Simulation summary

formula  symmetry  system  method  remark  result
silver–tantalum neutral-atom pair in isolation  -  unrestricted formalism, lowest electronic state obtained  scalar-relativistic r2SCAN  -  expectation value of S² (0.9 Å apart) 6.04; expectation value of S² (1 Å apart) 6.05; expectation value of S² (1.1 Å apart) 6.05; expectation value of S² (1.2 Å apart) 6.01; expectation value of S² (1.3 Å apart) 6.01; expectation value of S² (1.4 Å apart) 6.01
gaseous InMe3(thf)  -  name: trimethyl(tetrahydrofuran)indium  ωB97M-V//ωB97X-D3(BJ)  -  C 2p share of the orbital emptied by vertical ionization 76 %; In 5p share of the orbital emptied by vertical ionization 10 %; H 1s share of the orbital emptied by vertical ionization 5 %; C 2s share of the orbital emptied by vertical ionization 5 %; root-mean-square radius of the orbital emptied by vertical ionization 2.1 Å
polar orthorhombic (Pca21) HfO2 with Mg on 3.12% of the cation sites and compensating vacancies on 1.56% of the O sites  -  stress-free, one quasi-random Hf31MgO63 cell, uniform polarization reversal with oxygen crossing the cation planes, through Pbcm  DFT (PBEsol)  not checked against measurements  switching barrier 161.7 meV per formula unit; energy of the reversed state relative to the start, with the dopants left in place 0.0 meV per formula unit; spontaneous polarization (half the charge switched along c) 66.5 μC/cm²
dissociation of adsorbed Ir(CH$_{2}$CHCH$_{2}$)$_{3}$ into adsorbed Ir(CH$_{2}$CHCH$_{2}$)$_{2}$(CH$_{2}$CHCH) and H on Ir(211)  -  -  optB88-vdW//rev-vdW-DF2  the same calculation in rev-vdW-DF2 missed its lab check  activation barrier from the adsorbed reactant 0.18 eV; energy of the transition state relative to the gas-phase reactant -5.14 eV
the gas-phase dissociative electron attachment e⁻ + CrOBr → CrO + Br⁻  -  -  CCSD(T)//ωB97X-D3(BJ)  not checked against measurements; some of this molecule's thresholds have a large triples correction  thermochemical threshold energy at 0 K 0.60 eV
B at an interstitial site in the Σ9(114)[1-10] symmetric tilt grain boundary of bcc W  -  1 B per 0.21 nm² of GB, tension ⊥ GB, 0 K, fixed lateral cell, 34-site bicrystal, min. lateral size 4.5 Å, GB–GB distance 13 Å  r2SCAN meta-GGA  not checked against measurements  change in the ideal tensile strength from the clean boundary's 33.7 %
RuBr$_{2}$ + CO dissociation channel of the isolated RuBr$_{2}$(CO) molecule  -  -  ωB97M-V//ωB97X-D3(BJ)  not checked against measurements  bond dissociation energy at 0 K 1.22 eV
Si(100)-(2×1) with two F atoms per dimer, one at each end  -  C atom (in C3H9Si; bonded to 3 H and Si; one of 3 alike) of reacted SiHMe3 (split into C3H9FSi (with F from the slab, with no bond to the surface) and H (on Si)), adsorbed at an areal density of 0.85/nm²  r2SCAN ΔSCF on r2SCAN+rVV10 geometries  not checked against measurements; other products may be lower  core-level C 1s binding-energy shift (relative to C bonded to 3 H and Si in gaseous SiHMe3) 0.09 eV; initial-state part of the C 1s shift (relative to C bonded to 3 H and Si in gaseous SiHMe3) 1.04 eV; final-state (screening) part of the C 1s shift (relative to C bonded to 3 H and Si in gaseous SiHMe3) -0.95 eV
one Ir interstitial in FSG (SiOF) with 7% F  -  for q = 0, averaged over cells with only the lowest-energy site of each counted  HSE06 on r2SCAN geometries  not checked against measurements; the glass is a bond-switching model  solution energy (against a free Ir atom) -1.52 eV
decomposition of surface-bound CH$_{3}$NH to surface-bound CH$_{3}$ and NH on silicon-terminated tetragonal WSi$_{2}$(112)  -  -  r2SCAN+rVV10//rev-vdW-DF2  not checked against measurements  reaction energy (each species adsorbed separately) -0.88 eV
InGaZnO4  P2/m  vanadium (V, which isn't a vacancy) on Ga's site, with its cations ordered, net spin 0 μB at charge +2 and 1 μB at charge +1  DD-r2SCAN  -  transition level above valence band (+2/+1) 1.83 eV; transition level below conduction band (+2/+1) 2.25 eV
single Ir adatom on hydroxylated α-Al2O3(0001), with 15.3 bridging OH per nm²  -  adsorbed without reacting with the surface  HSE06+D3(BJ)//r2SCAN+rVV10  the same calculation in r2SCAN+rVV10 missed its lab check  binding energy against the free atom (positive if bound) 1.36 eV
Pca2₁ HfO$_{2}$ with La on 3.12% and Nb on 3.12% of the cation sites  -  zero stress, single Hf$_{30}$LaNbO$_{64}$ SQS, homogeneous polarization switching via Pbcm, O ions crossing the cation planes  r2SCAN+rVV10  -  mean travel of the anions relative to the cations 0.694 Å; effective charge of an anion over its travel -2.04 e
bare Mo(110)  -  surface Mo atom (bonded to 10 Mo, and to 2 C and Ru of the adsorbate; 0.1 Å above the adsorbate-free surface's top heavy atom; one of 2 alike) beside intact adsorbed (2,4-dimethylpentadienyl)(ethylcyclopentadienyl)ruthenium, coverage 0.89 per nm²  PBEsol ΔSCF on r2SCAN+rVV10 geometries  its lab check passed, but had no case like this; partly dissociated, with a bond stretched by over 18%  core-level Mo 3d5/2 binding energy (from the Fermi level, calibrated to one measured line) 227.88 eV; core-level Mo 3d5/2 binding-energy shift (relative to the substrate's own line) -0.01 eV
hydroxylated m-HfO$_{2}$(-111) surface (coverages in nm⁻²: terminal OH 2.3, bridging OH 2.3, H$_{2}$O 2.3)  -  band of the O-H stretch of OH bonded to Hf (3 modes per cell), in-plane cell area of 1.3 nm²  rev-vdW-DF2  not checked against measurements  infrared intensity (per cell, field normal to the surface) 18 km/mol
a-HfO$_{2}$/a-SiO$_{2}$ MIM structure (TiN(001) electrodes, added O dose of 1.7 × 10¹⁴ atoms/cm²)  -  Ti atom (bonded to 1 O at 2.05 Å and 5 N at 2.06 to 2.15 Å; in the electrode's outer plane against the amorphous HfO2) in a stack  r2SCAN ΔSCF  atoms' shifts narrowly missed their lab check; one small model of the interface  core-level Ti 2p3/2 binding energy (from the Fermi level, calibrated to one measured line) 455.36 eV; core-level Ti 2p binding-energy shift (relative to the mean line inside the electrode) 0.23 eV
gaseous InF3(thf)  -  name: trifluoro(tetrahydrofuran)indium  binary-encounter-Bethe (BEB) theory on Hartree-Fock orbitals with an ωB97M-V threshold  not checked against measurements  total electron-impact ionization cross section at 12 eV 0.0376 Å²; total electron-impact ionization cross section at 15 eV 0.363 Å²; total electron-impact ionization cross section at 20 eV 2.83 Å²; total electron-impact ionization cross section at 30 eV 7.89 Å²; total electron-impact ionization cross section at 50 eV 13.5 Å²; total electron-impact ionization cross section at 70 eV 15.5 Å²
PtSbSe  No. 198  DFT-r2SCAN optimised crystal structure  r2SCAN + Boltzmann transport with a constant mean free path  not checked against measurements  transverse orbital magnetoresistance Δρ/ρ (averaged over three axes, with field times mean free path at 100 T nm) 1.5 %; transverse orbital magnetoresistance Δρ/ρ (averaged over three axes, with field times mean free path at 1000 T nm) 46 %; longitudinal orbital magnetoresistance Δρ/ρ (averaged over three axes, with field times mean free path at 100 T nm) 0.62 %; longitudinal orbital magnetoresistance Δρ/ρ (averaged over three axes, with field times mean free path at 1000 T nm) 20 %
dissociative electron attachment to gas-phase BCl$_{2}$(NCO) forming NCO⁻ and BCl$_{2}$  -  -  r2SCAN-D4//ωB97X-D3(BJ)  not checked against measurements  thermochemical threshold energy at 0 K 2.10 eV
[Sc(OH)$_{4}$(H$_{2}$O)$_{2}$]⁻(aq)  -  six-coordinate, distorted octahedral, singlet spin state  ωB97M-V/SMD//B3LYP-D4 with no outer waters  -  intrinsic atomic orbital charge on Sc 1.31 e; mean intrinsic atomic orbital charge per hydroxide ligand -0.60 e; mean intrinsic atomic orbital charge per water ligand 0.05 e; intrinsic atomic orbital charge on the most positive H 0.416 e
gaseous AlH(tBu)  -  name: (tert-butyl)hydridoaluminium  r2SCAN-D4//ωB97X-D3(BJ)  -  adiabatic ionization energy 6.53 eV
dissociation of adsorbed CH$_{3}$CH$_{2}$CH$_{3}$ into adsorbed CH$_{3}$CH$_{2}$CH$_{2}$ and H on the Hf/N-terminated HfN(100) surface  -  -  harmonic transition-state theory on optB88-vdW//rev-vdW-DF2  the same calculation in rev-vdW-DF2 missed its lab check on barriers; the program warned about an electronic state  log10 of the forward rate constant in s⁻¹ (200 °C) 0.2; log10 of the forward rate constant in s⁻¹ (300 °C) 2.2; log10 of the forward rate constant in s⁻¹ (400 °C) 3.7; log10 of the backward rate constant in s⁻¹ (300 °C, per site at unit coverages) -0.9; log10 of the reaction probability per collision from the gas (300 °C) -9.4
cation-deficient rocksalt GaN with 6.25% Zr and 2.08% compensating vacancies on the cation sublattice  -  unstressed, disorder represented by a single Ga$_{44}$Zr$_{3}$N$_{48}$ quasirandom cell  HSE06 on r2SCAN+rVV10 geometries  this method missed its lab check  calculated band gap (counting any defect levels) 2.0 eV
tetragonal (P42/nmc) Hf$_{0.5}$Zr$_{0.5}$O$_{2}$ co-doped with Gd on 6.25% and Ga on 6.25% of the cation sites, with compensating vacancies on 3.12% of the O sites  -  unstressed, disorder represented by a single Hf$_{14}$Zr$_{14}$Gd$_{2}$Ga$_{2}$O$_{62}$ quasirandom cell  r2SCAN+rVV10  not checked against measurements  shortest edge of the pseudocubic cell 5.079 Å; middle edge of the pseudocubic cell 5.117 Å; longest edge of the pseudocubic cell 5.120 Å
zinc selenide  No. 216  90° partial dislocation of Shockley type, dislocation with b = 1/6⟨112⟩ lying along ⟨110⟩ in the (111) slip plane, lowest-lying core structure located, periodic dipole model, 19 Å between cores  dielectric-dependent r2SCAN hybrid on r2SCAN geometries  the same calculation in HSE06 missed its lab check  highest filled level above the bulk valence band (over both cores, with a bulk gap of 2.83 eV) 1.49 eV; lowest empty level above the bulk valence band (over both cores, with a bulk gap of 2.83 eV) 2.46 eV
non-crystalline Si$_{3}$N$_{4}$ with 4.3 surface NH$_{2}$ and 4.3 surface NH per square nanometer  -  bis(ethylcyclopentadienyl)ruthenium adsorbed on a full inhibitor layer of acetylacetone (enol) (bound by Hacac + NH2* → C5H7O2* + NH3; 3.4 per nm²), A = 1.16 nm² per cell  optB88-vdW//r2SCAN+rVV10  not checked against measurements; one patch of a glass that a learned potential made; the slab has a lower form  molecular adsorption energy (negative if bound) -0.95 eV
H-covered Si$_{0.5}$Ge$_{0.5}$(100) surface (2×1, 1 H on each dimer atom)  -  etch step (*Ge)Si(OH)3 + H2O(g) → *GeH + Si(OH)4(g) (H2O breaking the last Si-Ge back bond; once the site has reacted with 2 H2O), Si site with initial Si-O bond lengths of 1.63, 1.64 and 1.64 Å and Si-Ge of 2.39 Å, cleavage of the 2.39 Å bond, 1.22 nm² surface cell  HSE06-D3(BJ)//r2SCAN+rVV10  its k-points omit Γ, so the gap may be too wide; one random arrangement of the alloy  calculated gap of the thin slab with its surface states (before the step) 2.14 eV; highest occupied level of the slab (before the step, relative to vacuum) -5.39 eV; lowest unoccupied level of the slab (before the step, relative to vacuum) -3.24 eV; calculated gap of the thin slab with its surface states (at the transition state) 1.95 eV
NbAs  I41md  free-standing 1.02 nm diameter [100] nanowire, 16 atoms per repeat, as Nb8As8, 300 K, current along the wire  PBEsol on rescaled r2SCAN geometries  not checked against measurements; partly reconstructed from the ideal cut; very sensitive to the Fermi level  ballistic conductance (Fermi level shifted by -0.2 eV) 4.25 G₀; ballistic conductance (Fermi level shifted by -0.1 eV) 3.22 G₀; ballistic conductance (Fermi level shifted by +0.1 eV) 2.45 G₀; ballistic conductance (Fermi level shifted by +0.2 eV) 3.17 G₀
O-site F dopant in amorphous InGaZnO (In/Ga/Zn = 3/1/1)  -  site-averaged, E$_{F}$ at the CBM, relative to ½F$_{2}$ and ½O$_{2}$  HSE06 hybrid DFT  a learned potential made the glass; not checked against measurements; the sites that gave a value needn't be typical; some sites trap no further electrons; some of its traps are shallow in r2SCAN, and may ionise in a larger cell  formation energy (charge -1) 0.65 eV
COH* dissociation into OH* and C* on the Co/Si-terminated CoSi(100) surface  -  -  rev-vdW-DF2  -  C-O distance in the transition state (breaking bond) 2.11 Å; magnitude of the transition state's imaginary frequency (rigid slab) 237 cm-1; net Bader charge on the adsorbate in the transition state -2.01 e; zero-point correction to the forward barrier -0.07 eV
cubic yttrium oxide  No. 206  F$_{\mathrm{O}}$–F$_{\mathrm{O}}$ pair, most stable geometry for each charge state  HSE06 hybrid DFT  the supercell may bias an open shell's anisotropy; not checked against measurements  lowest principal value of the elastic dipole (positive if it expands the crystal) (charge -1, Fermi level at the valence band top) 8.0 eV; middle principal value of the elastic dipole (positive if it expands the crystal) (charge -1, Fermi level at the valence band top) 9.9 eV; highest principal value of the elastic dipole (positive if it expands the crystal) (charge -1, Fermi level at the valence band top) 11.3 eV
gaseous Zr(NH2NH)F3  -  -  ωB97X-D3(BJ)  -  dipole moment 4.99 D